{"formula": "Ca4NAsTe", "sg": "Cmcm", "xc": "PBEsol", "directionally averaged hole effective mass (harmonic mean) [m_0]": 0.273, "Voigt–Reuss–Hill shear modulus [GPa]": 35.80, "Young's modulus E in the Hill approximation [GPa]": 88.01, "Poisson's ratio (Hill)": 0.229, "longitudinal sound speed in the polycrystalline material [km s⁻¹]": 5.225}
{"formula": "Be2Zn4Se4STe", "sg": "P1", "xc": "SCAN+rVV10", "directionally averaged hole effective mass (harmonic mean) [m_0]": 0.375}
{"formula": "Ca2Cu4Te3Se", "sg": "Cm", "xc": "r2SCAN", "directionally averaged hole effective mass (harmonic mean) [m_0]": 0.286}
{"formula": "BaCaSn3O8", "sg": "Cm", "xc": "r2SCAN", "directionally averaged hole effective mass (harmonic mean) [m_0]": 2.636}
{"formula": "RbScF2BrCl", "sg": "I4/mmm", "xc": "PBEsol", "directionally averaged hole effective mass (harmonic mean) [m_0]": 1.466, "Voigt–Reuss–Hill shear modulus [GPa]": 21.18, "Young's modulus E in the Hill approximation [GPa]": 54.50, "highest phonon frequency at q = 0 for the cell used in the calculation [cm^-1]": 559.1, "alloy formation enthalpy from the P4/mmm parent compounds RbScF2Cl2 and RbScF2Br2 [meV/atom]": 4.949, "Poisson's ratio (Hill)": 0.286}
{"formula": "SrLaAuSTe2", "sg": "Cmcm", "xc": "r2SCAN+rVV10", "directionally averaged hole effective mass (harmonic mean) [m_0]": 0.394}
{"formula": "Na2HOBr", "sg": "P21/m", "xc": "PBEsol+D3", "remark": "doubtful", "directionally averaged hole effective mass (harmonic mean) [m_0]": 0.907}
{"formula": "Sn2HfSiO8", "sg": "C2/m", "xc": "PBEsol", "directionally averaged hole effective mass (harmonic mean) [m_0]": 1.665, "Voigt–Reuss–Hill shear modulus [GPa]": 107.4, "Young's modulus E in the Hill approximation [GPa]": 276.3, "Poisson's ratio (Hill)": 0.286, "longitudinal sound speed in the polycrystalline material [km s⁻¹]": 7.069}
{"formula": "PbZnTe2", "sg": "P3m1", "xc": "r2SCAN+rVV10", "directionally averaged hole effective mass (harmonic mean) [m_0]": 0.214}
{"formula": "Na8SF6", "sg": "R-3", "xc": "PBEsol", "remark": "doubtful", "directionally averaged hole effective mass (harmonic mean) [m_0]": 8.101}
{"formula": "Be2Mg2SeTe3", "sg": "P-4m2", "xc": "mBJ", "remark": "doubtful", "directionally averaged hole effective mass (harmonic mean) [m_0]": 0.530}
{"formula": "ScHOSe", "sg": "P21/m", "xc": "LDA", "directionally averaged hole effective mass (harmonic mean) [m_0]": 0.634}